Simulation summary

| Crystal | Space group | Case | Theory | Remark | Result |
|---|---|---|---|---|---|
| AlSiCN | P3m1 | holes | r2SCAN + SOC | - | S at carrier concentration 1e+18 cm⁻³ and T = 300 K 603 μV/K; S at carrier concentration 1e+19 cm⁻³ and T = 300 K 405 μV/K; S at carrier concentration 1e+20 cm⁻³ and T = 300 K 215 μV/K; S at carrier concentration 1e+21 cm⁻³ and T = 300 K 72 μV/K |
| CdAlSbS | R3m | electrons as charge carriers | r2SCAN + SOC | The undoped crystal's own electrons and holes change the coefficient by 10 μV/K or more up to 10¹⁸ per cm³ at 900 K, and the second set's often at heavier doping and lower temperature too. Those values hang on the gap, and on giving electrons and holes the same relaxation time. r2SCAN usually makes a gap too narrow. HSE06 gives these bands a gap of 0.83 eV | S at carrier concentration 1e+18 cm⁻³ and T = 300 K -272 μV/K; S at carrier concentration 1e+19 cm⁻³ and T = 300 K -108 μV/K; S at carrier concentration 1e+20 cm⁻³ and T = 300 K -31 μV/K |
| beta-NaFeO2-type CdGeN2 | - | electrons as charge carriers | HSE06 + SOC | - | S at carrier concentration 1e+18 cm⁻³ and T = 300 K -277 μV/K; S at carrier concentration 1e+19 cm⁻³ and T = 300 K -109 μV/K; S at carrier concentration 1e+20 cm⁻³ and T = 300 K -29 μV/K |
| Sr3MgSb2O9 | P-3m1 | free holes | r2SCAN + SOC | - | S at carrier concentration 1e+18 cm⁻³ and T = 300 K 700 μV/K; S at carrier concentration 1e+19 cm⁻³ and T = 300 K 502 μV/K; S at carrier concentration 1e+20 cm⁻³ and T = 300 K 312 μV/K; S at carrier concentration 1e+21 cm⁻³ and T = 300 K 145 μV/K |